Crystal  Case  Method  Remark  EA [eV]
GdFeO3-type BaZrS<sub>3</sub>  (001)-oriented surface, 10.5 Å film  DFT-PBEsol  doubtful: a label or description may not fit the structure that was computed  4.81